Computed values

1. antimony–lanthanum neutral-atom pair in isolation, lowest electronic state found, classical scattering by the repulsive part of the potential, by centre-of-mass energy: scalar-relativistic PBE0 (remark: not checked against measurements) elastic momentum-transfer cross section Q_m at 100 eV 6.24 Å², elastic momentum-transfer cross section Q_m at 300 eV 3.86 Å², elastic momentum-transfer cross section Q_m at 1000 eV 2.13 Å², elastic momentum-transfer cross section Q_m at 3000 eV 1.14 Å²
2. hydrogen-covered Si0.25Ge0.75 (001) surface with 2×1 periodicity, apart from the reaction site, reaction SiH2Cl2(g) → SiH2Cl* + Cl* (dissociative adsorption) at the two atoms of one dimer (bare Si and bare Si), 2.51 nm² cell: r²SCAN+rVV10 (remark: not checked against measurements; one random arrangement of the alloy) ΔE_ads before reaction (negative if bound) -0.41 eV, ΔE_rxn from the separated reactants to the product -2.37 eV
3. TiCp2Cl2 adsorbed on α-cristobalite SiO2(101) with 4.9 single silanols per nm², coverage 0.61 per nm², intact: r²SCAN+rVV10 surface distortion energy 0.21 eV, adsorbate contribution to the deformation energy 0.04 eV, interaction energy of the deformed adsorbate and surface -1.20 eV, nonlocal dispersion contribution to the adsorption energy -0.41 eV
4. amorphous Ta2O5 with 4.7 OH per 100 Å² of surface, reaction O-H* + Hf(NMe2)4 → O-Hf(NMe2)3* + HNMe2 (Hf(NMe2)4 = tetrakis(dimethylamido)hafnium) at a full inhibitor layer of acetylacetone (enol) (bound by Hacac + OH* → C5H7O2* + H2O; 3.1 per nm²), 1.27 nm² cell, gas at 10 Pa: transition-state theory on r²SCAN+rVV10 (remark: not checked against measurements; from a constrained structure, not a true saddle; one patch of a glass that a learned potential made; the separated products may be too high; the slab has a lower form; with estimated vibrations) lg(r_net / s⁻¹) per site, competing pathways excluded, T = 150 °C -3.3, lg(r_net / s⁻¹) per site, competing pathways excluded, T = 250 °C -4.0, lg(r_net / s⁻¹) per site, competing pathways excluded, T = 350 °C -4.4
5. the reaction SiH2N(C(CH3)(NCH3))(CH3)* → SiHN(C(CH3)(NCH3))(CH3)* + H* on Si-terminated CoSi2(111): harmonic transition-state theory on r²SCAN+rVV10//rev-vdW-DF2 (remark: the same calculation in rev-vdW-DF2 missed its lab check on barriers) log10 of the forward rate constant in s⁻¹ at 200 °C 6.3, log10 of the forward rate constant in s⁻¹ at 300 °C 7.4, log10 of the forward rate constant in s⁻¹ at 400 °C 8.1, log10(k_rev/s⁻¹) at 300 °C, per site at unit coverages 5.5
6. rhodium aluminide(2 1 1) slab (Pm-3m): optB88-vdW//rev-vdW-DF2 (remark: not checked against measurements) workfunction 4.7 eV
7. SiMe4 adsorbed on fluorinated monoclinic HfO2(001), with 7.6 bridging F per nm², coverage 0.95 per nm², intact: HSE06-D3//r²SCAN+rVV10 (remark: not checked against measurements; one of several forms of this termination; the surface is metastable, as it has a lower form) adsorption energy (negative if bound) -0.71 eV
8. ruthenium aluminide (Pm-3m), antisite disorder, long-range order parameter 0.91, where 1 is ordered and 0 random: PBEsol atomic RMSD from ideal lattice sites 0.08 Å, largest principal strain against the perfect crystal at equal volume (in any cell, uncertain by up to 2 points) 0.3 %